{"compound": "SrGa2Al2 (001) surface", "space_group": "I4/mmm", "method": "DFT-r2SCAN", "work function φ [eV]": 2.9}
{"compound": "NaNb2O4(AsO4)", "space_group": "P21/c", "system": "(10-4) surface plane", "method": "DFT-r2SCAN", "γ_surf [J/m2]": 0.8}
{"compound": "Ca4Sb2O9", "space_group": "P-3c1", "method": "DFT-HSE06", "magnetic moment [μ_B/atom]": 0.0}
{"compound": "orthorhombic PdS2", "space_group": "Pbca", "system": "(001) surface", "method": "r²SCAN+rVV10", "γ_surf [J/m2]": 0.2}
{"compound": "AgAlSeS", "space_group": "I212121", "method": "TASK", "theoretical band gap E_g [eV]": 3.1}
{"compound": "HfCuGeAs", "space_group": "P4/nmm", "method": "DFT-r2SCAN", "a* − b*": -0.9}
{"compound": "Ba4Zr3TiO12", "space_group": "P4/mmm", "method": "G₀W₀@r²SCAN, with spin-orbit coupling where it matters, averaged at 300 K, over all directions", "direction-averaged hole mass from G0W0 [m_0]": 2.83}
{"compound": "N", "space_group": "R-3c", "method": "r²SCAN+D4", "magnetic moment [μ_B/atom]": 0.0}
{"compound": "Sc2Mo", "space_group": "P21/m", "system": "non-spin-polarized", "method": "DFT-r2SCAN", "enthalpy of formation [eV/atom]": 0.2}
{"compound": "CuMg2V2O8", "space_group": "P21/c", "method": "HSE06, on the structure from r²SCAN, of the electrons alone, at long wavelengths", "Δn": 0.100, "index of refraction (n)": 1.966}
{"compound": "BaZnAsF", "space_group": "P4/nmm", "method": "r²SCAN+rVV10", "shear elastic modulus [GPa]": 33, "modulus of elasticity [GPa]": 83}
{"compound": "Magnéli phase V3O5", "space_group": "P2/c", "method": "r²SCAN+U", "bulk elastic modulus [GPa]": 210, "lab value": "bulk modulus 269 GPa (single crystal, isothermal, linear PV fit, diamond anvil cell XRD)"}
{"compound": "LiZnAsO4", "space_group": "Imma", "method": "DFT-r2SCAN", "LTC in the direction of easiest heat flow at 300 K from the phonon Boltzmann equation at the r2SCAN level [W/m·K]": 10.23}
{"compound": "Cs3Er5P6S24", "space_group": "Cc", "method": "HSEsol", "ρ_calc [g/cm^3]": 3.54, "formation energy ΔE_cp relative to the most competing phases [meV per atom]": -40}
{"compound": "TiGeSi", "space_group": "Cmcm", "method": "DFT-r2SCAN", "r2SCAN electron-phonon resistivity at 300 K in the lowest-resistivity direction, including any SOC correction [micro-ohm cm]": 15.08}
{"compound": "CuMg2InSe4", "space_group": "Cm", "method": "Boltzmann equation in r²SCAN", "ratio of coherence conductivity κ_c to total lattice thermal conductivity κ_L at 300 K (BTE with the r2SCAN functional) [%]": 2.63, "ratio of largest to smallest principal lattice thermal conductivity at 300 K from the phonon Boltzmann equation at the r²SCAN level": 1.38, "300 K lattice thermal conductivity (LTC) in the lowest-κ direction from r2SCAN Boltzmann transport calculations [W/m·K]": 3.20, "average phonon linewidth-to-frequency ratio at 300 K from the Boltzmann transport equation with r2SCAN [%]": 2.47, "directionally averaged lattice contribution to the thermal conductivity at 300 K (DFT, r2SCAN) [W/m·K]": 3.8}
{"compound": "NdAuGa3", "space_group": "I4mm", "method": "DFT-r2SCAN", "ρ_calc [g/cm^3]": 9.18, "formation energy ΔE_cp relative to the most competing phases [meV per atom]": -27, "total density of states (TDOS) at E_F [per eV per atom]": 0.22}
{"compound": "Li2NiSiO4", "space_group": "Pmn21", "method": "r²SCAN+U", "maximum local moment m_max [μ_B]": 1.66, "μ_0M_s [T]": 0.00, "ferromagnetic stabilization energy relative to the lowest competing magnetic order [meV per magnetic atom]": -7}
{"compound": "PbIn2O5", "space_group": "Pnma", "method": "DFT-r2SCAN", "shear elastic modulus [GPa]": 43, "modulus of elasticity [GPa]": 116}
{"compound": "Pd5B (11-1) surface", "space_group": "P21/c", "method": "DFT-r2SCAN", "γ_surf [J/m2]": 1.6}
{"compound": "CaO (10-10) surface", "space_group": "P63/mmc", "method": "r²SCAN+rVV10", "γ_surf [J/m2]": 0.9, "lab value": "CaO (Fm-3m): mean surface energy 1.31 J/m² (296 K, total surface energy, heat of solution)"}
{"compound": "Ag3AuTe2", "space_group": "I4132", "system": "(310) surface", "method": "DFT-r2SCAN", "remark": "perhaps lowered by a distortion", "γ_surf [J/m2]": 0.3}
{"compound": "antifluorite Na2O", "method": "HSEsol", "theoretical minimum vertical gap between the valence and conduction bands [eV]": 3.53, "ρ_calc [g/cm^3]": 2.53, "formation energy ΔE_cp relative to the most competing phases [meV per atom]": -349, "lab value": "density 2.39 g/cm³ (fluorite, X-ray)"}
{"compound": "CsNb4O5F", "space_group": "P4/mmm", "method": "DFT-r2SCAN", "transport spin polarisation P_t (negative for minority spin) [%]": 0.00, "smallest principal value of the plasma frequency tensor [eV]": 0.68, "plasma frequency maximized over polarization directions [eV]": 3.06, "ρλ product [10⁻¹⁶ Ω m²]": 36.8, "ρ × λ (best axis) [10⁻¹⁶ Ω m²]": 25.4, "ρλ figure of merit along the least favorable axis [10⁻¹⁶ Ω m²]": 353.1}
{"compound": "SrSi2O5", "space_group": "Cmce", "method": "r²SCAN, averaged at 300 K, over all directions", "average effective mass of holes [m_0]": 2.12}
{"compound": "Sr3Al3N5", "space_group": "P-1", "method": "DFT-r2SCAN", "maximum over directions of the r2SCAN lattice thermal conductivity (LTC) at 300 K [W/m·K]": 6.44}
{"compound": "LiGdTe2 (01-11) surface", "space_group": "P3m1", "method": "DFT-r2SCAN", "remark": "may be polar", "γ_surf [J/m2]": 0.4}
{"compound": "FeB-type TiSi", "space_group": "Pnma", "method": "DFT-r2SCAN", "line resistivity at 8 nm linewidth and 300 K (square cross-section, r2SCAN with any spin-orbit coupling correction) [micro-ohm cm]": 55.3, "r2SCAN Drude scattering time τ of electrons at 300 K, including any SOC correction [fs]": 38.9, "ρ_ph(77 K) from Ziman's formula (r2SCAN, with any SOC correction) [micro-ohm cm]": 1.56, "r²SCAN intraband plasma frequency with spin-orbit coupling correction, if any [eV]": 2.46, "phonon-limited TCR at 300 K (r2SCAN, including any SOC correction) [% per K]": 0.421, "r2SCAN electrical resistivity anisotropy ratio (max/min, including any SOC correction)": 1.05}
{"compound": "CaAl2As2O7", "space_group": "R32", "method": "DFT-HSE06", "remark": "without LO-TO splitting", "highest Γ-point phonon frequency [cm^-1]": 1044}
{"compound": "Sc5GeTe4", "space_group": "C2/m", "method": "r²SCAN+rVV10", "enthalpy of formation [eV/atom]": -1.3}
{"compound": "YNi4In6", "space_group": "P-6m2", "method": "DFT-r2SCAN", "ρ_calc [g/cm^3]": 8.34, "formation energy ΔE_cp relative to the most competing phases [meV per atom]": 101, "cohesive energy per atom [eV/atom]": 3.61, "total density of states (TDOS) at E_F [per eV per atom]": 0.53}
{"compound": "Y4ZnTe3", "space_group": "Pm-3m", "method": "r²SCAN+rVV10", "intermediate principal plasma energy normalized to the largest": 1, "solar absorptance α_s (flat surface) [%]": 53, "T_vis (daylight, 200 nm thick film) [%]": 0.00, "negative of the ratio of the real to the imaginary part of the permittivity at 555 nm": 0.00, "reflectance (555 nm) [%]": 26, "variation of reflectance R with polarisation at 555 nm [points]": 0}